First-principles data

[DFT (r2SCAN)] cubic Pd2CuSn (space group Fm-3m, #225): Pd 4d orbital occupancy per atom = 9.4, occupied Pd 4d band center relative to the Fermi level = -3.42 eV, Cu 3d orbital occupancy per atom = 9.8, occupied Cu 3d band center relative to the Fermi level = -2.56 eV, Sn 5s orbital occupancy per atom = 1.3, occupied Sn 5s band center relative to the Fermi level = -8.48 eV
[DFT (r2SCAN)] rhombohedral BiZnF6 (space group R-3, #148): Bi 6s orbital occupancy per atom = 1.5, occupied Bi 6s band center relative to the Fermi level = -8.03 eV, Bi 6p orbital occupancy per atom = 0.8, occupied Bi 6p band center relative to the Fermi level = -5.15 eV, Zn 3d orbital occupancy per atom = 9.9, occupied Zn 3d band center relative to the Fermi level = -4.33 eV
[DFT (r2SCAN)] orthorhombic TiCoPtCu (space group Pmmm, #47): Ti 3d orbital occupancy per atom = 2.9, occupied Ti 3d band center relative to the Fermi level = -2.97 eV, Co 3d orbital occupancy per atom = 7.9, occupied Co 3d band center relative to the Fermi level = -1.97 eV, Pt 5d orbital occupancy per atom = 9.0, occupied Pt 5d band center relative to the Fermi level = -4.52 eV
[DFT (r2SCAN)] orthorhombic AmPN3 (space group C2221, #20): N 2p orbital occupancy per atom = 4.1, occupied N 2p band center relative to the Fermi level = -3.46 eV
[r2SCAN+U] hexagonal KMn(CO3)F (space group P-6c2, #188): K 3p orbital occupancy per atom = 6.0, normalized first moment of the occupied K 3p projected density of states about the VBM = -12.12 eV, Mn 3d orbital occupancy per atom = 5.2, normalized first moment of the occupied Mn 3d projected density of states about the VBM = -1.95 eV, C 2p orbital occupancy per atom = 1.4, normalized first moment of the occupied C 2p projected density of states about the VBM = -6.63 eV
[DFT (r2SCAN)] rhombohedral La5Mn2B6 (space group R-3m, #166): B 2p orbital occupancy per atom = 2.4, occupied B 2p band center relative to the Fermi level = -4.16 eV
[DFT (r2SCAN)] Ca2LaAu2 (space group P21/m): La 5d orbital occupancy per atom = 2.6, occupied La 5d band center relative to the Fermi level = -1.87 eV, La 4f orbital occupancy per atom = 0.1, occupied La 4f band center relative to the Fermi level = -2.35 eV, Au 5d orbital occupancy per atom = 9.7, occupied Au 5d band center relative to the Fermi level = -4.97 eV
[r2SCAN+rVV10] monoclinic NH4B11O16(OH)2 (space group C2/c, #15): O 2p orbital occupancy per atom = 4.9, normalized first moment of the occupied O 2p projected density of states about the VBM = -3.10 eV
[r2SCAN+rVV10] rhombohedral SrZr4Se8 (space group R-3m, #166): Zr 4d orbital occupancy per atom = 2.8, Se 4p orbital occupancy per atom = 4.6, occupied Se 4p band center relative to the Fermi level = -3.67 eV
[DFT (r2SCAN)] cubic Mg3TiPt2 (space group Fd-3m, #227): Ti 3d orbital occupancy per atom = 3.0, occupied Ti 3d band center relative to the Fermi level = -2.41 eV, Pt 5d orbital occupancy per atom = 9.2, occupied Pt 5d band center relative to the Fermi level = -3.75 eV
[DFT (r2SCAN)] Li2ZnGeO4 (space group Pmn21): O 2p orbital occupancy per atom = 5.2, normalized first moment of the occupied O 2p projected density of states about the VBM = -1.90 eV
[r2SCAN+rVV10] monoclinic Cs2MoO2S2 (space group C2/c, #15): Cs 5p orbital occupancy per atom = 6.0, normalized first moment of the occupied Cs 5p projected density of states about the VBM = -7.13 eV, Mo 4d orbital occupancy per atom = 4.1, normalized first moment of the occupied Mo 4d projected density of states about the VBM = -3.78 eV, O 2p orbital occupancy per atom = 4.8, normalized first moment of the occupied O 2p projected density of states about the VBM = -3.09 eV
[r2SCAN+U] monoclinic Fe3(PO4)2·4H2O (space group P21/c, #14): Fe 3d orbital occupancy per atom = 6.2, normalized first moment of the occupied Fe 3d projected density of states about the VBM = -3.15 eV, H 1s orbital occupancy per atom = 0.4, normalized first moment of the occupied H 1s projected density of states about the VBM = -8.82 eV, P 3p orbital occupancy per atom = 1.0, normalized first moment of the occupied P 3p projected density of states about the VBM = -6.57 eV
[r2SCAN+rVV10] triclinic CsRbSnTe3 (space group P-1, #2): Cs 5p orbital occupancy per atom = 6.0, normalized first moment of the occupied Cs 5p projected density of states about the VBM = -8.04 eV, Rb 4p orbital occupancy per atom = 6.0, normalized first moment of the occupied Rb 4p projected density of states about the VBM = -10.74 eV, Sn 5s orbital occupancy per atom = 1.3, normalized first moment of the occupied Sn 5s projected density of states about the VBM = -7.55 eV
[r2SCAN+rVV10] cubic Pu3Sb (space group Pm-3m, #221): Pu 6d orbital occupancy per atom = 2.1, occupied Pu 6d band center relative to the Fermi level = -2.42 eV, Pu 5f orbital occupancy per atom = 5.5, occupied Pu 5f band center relative to the Fermi level = -1.17 eV, Sb 5s orbital occupancy per atom = 1.2, occupied Sb 5s band center relative to the Fermi level = -9.98 eV
[DFT (r2SCAN)] orthorhombic Ca3SiP4 (space group Pnma, #62): Si 3p orbital occupancy per atom = 2.6, P 3p orbital occupancy per atom = 4.3, normalized first moment of the occupied P 3p projected density of states about the VBM = -2.39 eV
[r2SCAN+U] Ra2FePaO6 (space group Fm-3m): Fe 3d orbital occupancy per atom = 5.6, normalized first moment of the occupied Fe 3d projected density of states about the VBM = -5.70 eV, Pa 6d orbital occupancy per atom = 1.8, normalized first moment of the occupied Pa 6d projected density of states about the VBM = -3.19 eV, Pa 5f orbital occupancy per atom = 1.6, normalized first moment of the occupied Pa 5f projected density of states about the VBM = -1.86 eV
[DFT (r2SCAN)] orthorhombic La3AuGe3 (space group Imm2, #44): La 5d orbital occupancy per atom = 2.1, occupied La 5d band center relative to the Fermi level = -2.03 eV, La 4f orbital occupancy per atom = 0.1, occupied La 4f band center relative to the Fermi level = -1.62 eV, Au 5d orbital occupancy per atom = 9.5, occupied Au 5d band center relative to the Fermi level = -5.21 eV
[DFT (r2SCAN)] Hf (space group Im-3m): Hf 5d orbital occupancy per atom = 3.1, occupied Hf 5d band center relative to the Fermi level = -1.31 eV
[DFT (r2SCAN)] LaMnCuP2 (space group I-4m2): La 5d orbital occupancy per atom = 2.0, La 4f orbital occupancy per atom = 0.2, occupied La 4f band center relative to the Fermi level = -1.86 eV, Mn 3d orbital occupancy per atom = 5.7, occupied Mn 3d band center relative to the Fermi level = -2.87 eV, Cu 3d orbital occupancy per atom = 9.7
[DFT (r2SCAN)] orthorhombic TaNbMo14 (space group Cmmm, #65): Ta 5d orbital occupancy per atom = 3.9, occupied Ta 5d band center relative to the Fermi level = -2.57 eV, Nb 4d orbital occupancy per atom = 4.1, occupied Nb 4d band center relative to the Fermi level = -2.58 eV, Mo 4d orbital occupancy per atom = 5.2, occupied Mo 4d band center relative to the Fermi level = -2.80 eV
[DFT (r2SCAN)] NaHg2O2Cl (space group P6222): Hg 5d orbital occupancy per atom = 9.7, normalized first moment of the occupied Hg 5d projected density of states about the VBM = -5.36 eV, O 2p orbital occupancy per atom = 5.1, normalized first moment of the occupied O 2p projected density of states about the VBM = -2.14 eV, Cl 3p orbital occupancy per atom = 5.8, normalized first moment of the occupied Cl 3p projected density of states about the VBM = -1.04 eV
[DFT (r2SCAN)] KTlPtF6 (space group P-31c): Pt 5d orbital occupancy per atom = 7.4, normalized first moment of the occupied Pt 5d projected density of states about the VBM = -3.35 eV, F 2p orbital occupancy per atom = 5.6, normalized first moment of the occupied F 2p projected density of states about the VBM = -3.65 eV
[r2SCAN+rVV10] C14H9N3O3 (space group P21): N 2p orbital occupancy per atom = 3.0, normalized first moment of the occupied N 2p projected density of states about the VBM = -4.50 eV